Within rev-vdW-DF2//r²SCAN+rVV10, the reaction O-H* + Hf(NMe2)4 → O-Hf(NMe2)3* + HNMe2 (Hf(NMe2)4 = tetrakis(dimethylamido)hafnium) at a full inhibitor layer of 1,2-ethanedithiol (bound by ethanedithiol + OH* → C2H5S2* + H2O; 3.3 per nm²), less one molecule per cell, on a-HfO2 with an OH site density of 6.7 sites/nm² (in-plane cell area 1.19 nm²) (remark: not checked against measurements; from a constrained structure, not a true saddle; one patch of a glass that a learned potential made) is found to have an E_TS − E(separated reactants) of -1.31 eV and a ΔE_TS, inhibited minus uninhibited surface, each at its best site of 0.36 eV.
Within rev-vdW-DF2//r²SCAN+rVV10, the reaction [CH3O]* + Mo(CO)6 → [CH3O]Mo(CO)5* + CO at a full inhibitor layer of trimethoxy(phenyl)silane (bound by SiPh(OMe)3 → SiC8H11O2* + CH3O*; 1.1 per nm²) on clean (100)-oriented TiN surface (in-plane cell area 1.78 nm²) (remark: not checked against measurements; an unconfirmed saddle) is found to have an E_TS − E(separated reactants) of 0.84 eV and an activation energy from the adsorbed state of 1.64 eV.
Within optB88-vdW//r²SCAN+rVV10, the reaction HfCl4 → HfCl3* + Cl* at a full inhibitor layer of aniline (bound by aniline → C6H6N* + ½ H2; 4.0 per nm²), less one molecule per cell, on Ru(0001) with O adatoms occupying 25% of the hcp hollow sites in a (2×2) array (in-plane cell area 1.76 nm²) (remark: not checked against measurements; from a constrained structure, not a true saddle) is found to have an E_TS − E(separated reactants) of -1.86 eV, an activation energy from the adsorbed state of 0.19 eV and a ΔE_TS, inhibited minus uninhibited surface, each at its best site of 0.04 eV.
The reaction WF6 → WF5* + F* at a full inhibitor layer of aniline (bound by aniline → C6H6N* + ½ H2; 2.7 per nm²), less one molecule per cell, on clean (110) facet of W (in-plane cell area 1.48 nm²) was studied in r²SCAN+rVV10 (remark: not checked against measurements), where its E_TS − E(separated reactants) equals -3.31 eV, its activation energy from the adsorbed state equals 0.13 eV, its ΔE_TS, inhibited minus uninhibited surface, each at its best site equals -1.21 eV and its final-state energy with products adsorbed, relative to reactants at infinite separation equals -3.46 eV.
Within r²SCAN+rVV10, the reaction O-[C4H12NSi]* + Mo(NMe2)4 → O-Mo(NMe2)3* + [C4H12NSi]NMe2 (Mo(NMe2)4 = tetrakis(dimethylamido)molybdenum) at a full inhibitor layer of bis(dimethylamino)dimethylsilane (bound by SiMe2(NMe2)2 + H* → SiC4H12N* + C2H7N; 2.1 per nm²), less one molecule per cell, on amorphous SiO2 with 4.1 OH per nm² (1.45 nm² cell) (remark: not checked against measurements; an unconfirmed saddle; one patch of a glass that a learned potential made; the reference layer relaxed to a lower form; the slab has a lower form) is found to have an E_TS − E(separated reactants) of 1.34 eV and an activation energy from the adsorbed state of 2.03 eV.
The reaction Ru(EtCp)2 → C14H17Ru* + H* (by C-H scission; Ru(EtCp)2 = bis(ethylcyclopentadienyl)ruthenium) at a full inhibitor layer of 1-hexene (bound by BuCHCH2 → C6H11* + ½ H2; 2.7 per nm²) on clean (111) facet of Cu (in-plane cell area 1.48 nm²) was studied in optB88-vdW//r²SCAN+rVV10 (remark: not checked against measurements; an unconfirmed saddle), where its E_TS − E(separated reactants) equals 0.67 eV, its activation energy from the adsorbed state equals 1.77 eV and its ΔE_TS, inhibited minus uninhibited surface, each at its best site equals 0.50 eV.